Simulation summary

With r2SCAN+U, we obtain for triclinic Hg3MoSe2F6 in P-1, No. 2 an other spins edge below the valence band top of 1.58 eV and an other spins edge above the conduction band bottom of 0.02 eV.